DFT results

Formula & Space group & Functional & Remark & Mean electron mass [electron masses] \\
\hline
Zr2S3Se & Pm & rev-vdW-DF2 & - & 0.52 \\
trigonal Al$_6$N$_5$P & P31m, #157 & DFT (PBEsol) & - & 0.29 \\
orthorhombic ZrMnAg$_2$Se$_4$ & Fmm2, #42 & DFT (r2SCAN) & doubtful & 0.94 \\
trigonal B$_3$PAsSb & P3m1, #156 & DFT (PBEsol) & - & 0.33 \\
K2CaMgP2 & P-4m2 & DFT (PBEsol) & - & 0.21 \\
tetragonal ZnSeO$_4$ & I4$_1$/a, #88 & rVV10 & - & 0.32 \\
orthorhombic In$_2$YLaS$_6$ & Pmn2$_1$, #31 & DFT (PBEsol) & - & 0.67 \\
tetragonal In$_2$Zn$_5$S$_8$ & I$\bar{4}$m2, #119 & DFT (PBEsol) & - & 0.17 \\